Calculated properties

NbAu3Te4 [P-43m] was studied in r2SCAN and r2SCAN+rVV10, where its highest polar LO phonon frequency equals 226 cm-1.